Computed values

the reaction CH3C(O)NC* + O* → CH2C(O)NC* + OH* on Ru(10-15) by optB88-vdW//rev-vdW-DF2 (remark: the same calculation in rev-vdW-DF2 missed its lab check; the barrier may be too low, as DFT didn't follow the whole path) → E$_{act}$ vs. separately adsorbed reactants 1.46 eV
the reaction cyclo[C(CHCH2)CHCHCHCHCH]* + O* → cyclo[C(CHCH)CHCHCHCHCH]* + OH* on Mo(111) by optB88-vdW//rev-vdW-DF2 (remark: the same calculation in rev-vdW-DF2 missed its lab check) → E$_{act}$ vs. separately adsorbed reactants 1.10 eV